Calculated properties

compound	case	method	remark	kinetic energy of the reflected Xe [eV]	share of its energy that the reflected Xe keeps [%]	exit angle of the reflected Xe (from the normal) [degrees]	scattering angle of the reflected Xe (from its incident direction) [degrees]
bare Pt(111)	one impact of a neutral 4 eV Xe atom, incident at 45° from the normal, on a line that passes 1.34 Å from Pt at the top and 1.03 Å from Pt at the top, slab at 0 K	r2SCAN molecular dynamics	not checked against measurements; one trajectory, not a mean	2.09	52.3	50	86